Formula & Symmetry & Theory & Distance from rubidium to the closest atom in its first coordination shell [angstrom] & Largest Rb–ligand distance in the first coordination shell [angstrom] \\
\hline
Rb2AcBiS4 & P2/m, No. 10 & DFT-r2SCAN & 3.332 & 3.426 \\